Calculated properties

Q: What does r2SCAN give for Ba2TlPCl2 (P-6m2, hexagonal) (remark: doubtful)?
A: The hole effective mass (harmonic mean over directions) is 4.430 m0.

Task: estimate the rVV10 result for Sb incorporated on the Se sublattice in SnZnSeTe (Cm, monoclinic) (substitution level 1/9).
Answer: electronic density of states near the Fermi level (within about 0.4 eV) 0.190 states/eV per atom